GGA-PBEsol run on Mg3Ag13 (space group P4mm) finished: lattice parameter along the a axis = 4.069 Å, lattice parameter c = 16.28 Å, theoretical density = 9.091 g cm⁻³, mean distance to the closest neighbouring atom = 2.861 Å, shortest center-to-vertex distance in the Mg coordination polyhedron = 2.857 Å, longest center-to-vertex distance in the Mg coordination polyhedron = 2.904 Å
optB88-vdW run on hexagonal BN, -1% biaxial strain parallel to (0001) finished: m_e* = 0.52 mₑ
GGA-PBE run on rock-salt LaS, +2% biaxial strain parallel to (001) (remark: without LO-TO splitting) finished: highest Γ-point phonon frequency = 256 cm^-1
SCAN run on θ-Al2Cu (remark: doubtful: it includes the strain energy of another functional's geometry) finished: formation energy per atom = -0.26 eV per atom [experimental value: formation enthalpy -0.141 eV/atom (298 K)]
r²SCAN run on marcasite-type RuP2, +3% strain along the [100] axis, no transverse cell relaxation finished: orientationally averaged effective hole mass (harmonic average) = 0.263 mₑ, strain energy = 16.21 meV/atom, axial stress under uniaxial loading (tensile positive) = 11.76 GPa
GGA-PBEsol run on Au3Ag3Bi2 (space group Pmm2), on the lattice of Au3Ag3Sn2 finished: density of states N(E) averaged over approximately E_F ± 0.2 eV = 0.335 states/eV per atom
GGA-PBE run on WRu3O8 (space group R-3) (remark: doubtful: it includes the strain energy of another functional's geometry) finished: formation energy per atom = -1.16 eV per atom
GGA-PBE run on CoPdNi (space group P3m1), -2% biaxial strain parallel to (11-20) finished: volume = 12.3 A^3/atom
vdW-DF-cx run on WSSe (space group P-6m2), -3% biaxial strain in the (0001) plane finished: m_e* = 0.40 mₑ
rev-vdW-DF2 run on SnGe3Se2Te2 (space group Pm) finished: formation energy per atom = -0.20 eV per atom
GGA-PBEsol run on ordered Sn0.5Ge0.5 (space group P6_3mc) finished: VRH shear modulus G = 31.64 GPa, Hill Young's modulus E_H = 79.18 GPa, E − E(P-3m1) = -79.91 meV/atom, ν (Hill average) = 0.251, H_V (empirical estimate) = 4.778 GPa, polycrystalline longitudinal sound velocity = 4.133 km/s
GGA-PBE run on FePtPdNi (space group Pmmm), (001)-plane biaxial strain: -3.6%, cell clamped out of plane finished: calculated E_g = 0.00 eV
GGA-PBEsol run on CdCu4S5 (space group R3m) finished: volume = 18.2 A^3/atom
vdW-DF2 run on MgPbSe2 (space group P3m1) finished: softest optical mode frequency at q = 0 (negative if unstable) = 33.67 cm^-1
GFN1-xTB (tight binding) run on Ge4Si3C3 (space group R3m), under 3 GPa finished: volume = 16.5 A^3/atom
r2SCAN+rVV10 run on RuNi3Ge3Si (space group Pm), +2.4% biaxial strain in the (001) plane finished: density of states N(E) averaged over approximately E_F ± 0.2 eV = 0.284 states/eV per atom